Simulation summary

| compound | space group | case | observed | functional | remark | result |
|---|---|---|---|---|---|---|
| VMoSe₄ | Pmma | Cl_{Se} (next to 1 Mo and 2 V), 6.25% Cl | - | rVV10 | - | cell parameter a 12.88 Å; b 3.345 Å; lattice parameter c 5.829 Å; ⟨d_NN⟩ (dopant site, 3-fold coordination) 2.481 Å; ΔV_atom/V_atom -0.648 % |
| Zn₃Pt₁₂V | P4/mmm | - | - | r2SCAN | - | cell parameter a 3.894 Å; lattice parameter c 15.57 Å |
| Ga6P2As3Sb | Cm | - | - | LDA | doubtful: it includes the strain energy of another functional's geometry | formation energy from the elements -0.3 eV/atom |
| YbPt5 | P6/mmm | - | - | LAK | doubtful: it includes the strain energy of another functional's geometry | formation energy from the elements -0.7 eV/atom |
| NbScGe | P4/nmm | (001) facet, 7.4 Å film | - | PBEsol+DMFT | - | maximum PM-phase persistent d-shell moment 0.100 μ_B; largest equal-time local magnetic moment of any d shell 1.715 μ_B; QP mass enhancement 1.042 |
| ScNa₂KBr₆ | R3 | Zr_{Sc}, 1 in 4 | - | r2SCAN+D3(BJ)-ATM | - | computed largest spacing between adjacent energy levels near the Fermi level 3.234 eV; computed HOMO-LUMO gap 0.578 eV |
| In₂Ag₂Au₃ | C2/m | (110) facet, 7.6 Å film | - | PBEsol | - | work function Φ 4.4 eV |
| CrLiCs₂Br₆ | P3̄m1 | (101̄0) facet, 12.9 Å film | - | r2SCAN | - | specific surface energy 0.1 J m-2 |
| monoclinic In₂Ge₂O₇ | - | Ca_{In}, 1 in 6 | - | PBEsol | - | energy of substitution -1.5 eV |
| Al₄Fe₃Mn₂ | P3̄m1 | - | - | PBEsol+SOC | - | computed electronic band gap 0.0 eV |
| Hg₂Cd₃S₄Se | I4̄m2 | (100) facet, 4.2 Å film | - | HISS | - | IP 6.3 eV |
| BiAgSrBa | F4̄3m | (110) facet, 11.5 Å film | - | GAM | - | computed electronic band gap 0.0 eV |
| K2BeO2 | P21/c | (010) surface, 11.5 Å film | - | rev-vdW-DF2 | - | IP 3.5 eV |
| Hf2TaMoSi2 | Pmn21 | (100) surface, 5.3 Å film | - | PBEsol | - | DOS near E_F (about ±0.2 eV) 0.882 states/eV per atom |
| Ga₄ZnAu₃La₂ | P4̄m2 | In_{Ga} (site 1 of 3), 1 in 16 | - | PBEsol | - | DOS near E_F (about ±0.4 eV) 0.468 states/eV per atom |
| body-centered cubic V | - | (101̄1) facet, 10.2 Å film | bulk V (Im-3m): band gap 0 eV (a metal, no gap) | HSE06 | - | computed electronic band gap 0.0 eV |
| WMoS3Se | Cm | neutral Mo vacancy, 36-atom cell, from the pure elements | - | rVV10 | - | E_form 5.7 eV |
| ordered SrMg₀.₅Zn₀.₅ | P4/mmm | Li_{Zn}, 25% Li | - | r2SCAN | - | cell parameter a 3.999 Å; lattice parameter c 8.415 Å; ⟨d_NN⟩ (dopant site, 8-fold coordination) 3.488 Å; ΔV_atom/V_atom 2.171 % |
| Ti₃Si₅C₈ | Pm | V_{C}⁰ (site 6 of 8), 32-atom cell, from the pure elements | - | r2SCAN | - | E_form 2.3 eV |
| Mg2Si | Fm-3m | In substituting for Mg, 1 in 16 | - | optB88-vdW | - | computed HOMO-LUMO gap 0.000 eV |
| Ir₉Ti₂Sc | P4/mmm | Ag_{Ir} (site 1 of 4), 11.1% Ag | - | r2SCAN | - | DOS near E_F (about ±0.4 eV) 0.743 states/eV per atom |
| La2Ni3 | Cmce | (110) surface, 8.8 Å film | - | PBEsol | - | specific surface energy 1.3 J m-2 |
| AuPt₉V₂ | P4/mmm | v_{Pt}⁰ (site 3 of 4), 24-atom cell | - | r2SCAN | - | DOS near E_F (about ±0.4 eV) 0.826 states/eV per atom; DOS spin polarization near E_F 11.87 %; max. atomic spin moment m_s 1.435 μ_B |
| In₂Al₂NPAs₂ | Pmm2 | - | - | r2SCAN | - | density ρ 4.725 g/cm³; avg. NN distance r_NN 2.270 Å; cell parameter a 3.824 Å; b 7.997 Å; lattice parameter c 5.498 Å; mean In NN distance 2.232 Å |